First-principles data

[r²SCAN] amorphous-phase InGaZnO₄, In atom (bonded to 5 O; to 6 O without the defect; 2.60 Å from the defect) at an O vacancy (charge +2; the missing O was bonded to 3 In and 1 Ga; nearest metals Ga at 2.2 Å, In at 2.2 Å, In at 2.3 Å, In at 2.6 Å and Ga at 3.4 Å) (remark: such values missed their lab check, which had only other elements; a learned potential made the glass; the sign means little, as η is near 1): ¹¹⁵In C_Q = 293 MHz, electric-field-gradient (EFG) asymmetry η = 0.90
[LAK on r2SCAN geometries] amorphous In-Ga oxide (In:Ga = 2:1), In atom (bonded to 5 O at 2.05 to 2.60 Å), defect-free, quenched sample 2 (remark: such values missed their lab check, which had only other elements; a learned potential made the glass): ¹¹⁵In C_Q = 183 MHz
[r²SCAN] In-Ga-O in the amorphous phase (In:Ga at. ratio 1:1), In atom (with a share of the trapped electrons; neighbours O at 2.06, 2.12, 2.12 and 2.42 Å; nearest metal In at 3.03 Å; 1.76 Å from the defect) at an O vacancy (charge 0; the missing O was bonded to 3 In; nearest metals In at 1.8 Å, In at 2.0 Å, In at 2.0 Å, Ga at 3.2 Å and In at 3.6 Å) (remark: such values missed their lab check, which had only other elements; a learned potential made the glass): ¹¹⁵In C_Q = 277 MHz, electric-field-gradient (EFG) asymmetry η = 0.36
[HSE06 on r2SCAN geometries] a-InGaZnO (In:Ga:Zn = 4:2:3), In atom (bonded to 5 O; 3.29 Å from the defect) at interstitial H (charge -1; as a hydroxyl; nearest metals Zn at 2.4 Å, In at 2.6 Å, In at 2.6 Å, In at 3.0 Å and In at 3.0 Å) (remark: such values missed their lab check, which had only other elements; a learned potential made the glass; it may ionize in a larger cell; metals trap two of the electrons, and in HSE06 such forms are almost never as stable as charge +1; includes a lasting rearrangement of the glass): ¹¹⁵In C_Q = 102 MHz